DFT results

| Crystal | Space group | Method | Remark | Result |
|---|---|---|---|---|
| TaZr2Te6 | #12 | r²SCAN+rVV10 | doubtful: it includes the strain energy of another functional's geometry | formation energy -0.82 eV per atom |
| TiRhCoCd | F-43m | PBEsol+DMFT | - | highest long-lived on-site d-electron moment in the paramagnetic (PM) phase 0.168 μB; largest instantaneous d-electron local moment 1.596 μB; quasiparticle mass enhancement factor m*/m_b 1.345 |